Calculations on Al3In2N4Sb [Cm, no. 8] with GGA-PBEsol yield an electronic DOS in a window of about ±0.2 eV centered on the Fermi energy of 0.175 states/eV per atom.

With mBEEF, we obtain for Rb2ZrClI4Br [I4mm] a formation energy of -1.69 eV per atom.

Calculations on post-aragonite strontium carbonate with revTPSS (remark: doubtful: it includes the strain energy of another functional's geometry) yield a formation energy of -2.20 eV per atom. Measurements on SrCO3 (Pnma) find a formation enthalpy of -1220.1 kJ/mol (298 K).

With BEEF-vdW, we obtain for niobium trialuminide [R-3m, no. 166] a volume per atom of 15.9 A^3/atom.